formula	space group	theory	calculated band gap [eV]
rhombohedral Al2CS	R-3m, #166	HSE06	3.29
monoclinic Gd9Ti6NbO28	Pm, #6	HSE06	4.55